{"compound": "Co3Ni4Ge4", "space_group": "P3m1, No. 156", "system": "(11-20) in-plane biaxial strain of -1%", "method": "PET-OMat-S (machine-learned potential)", "volume [Å³ per atom]": 12.2}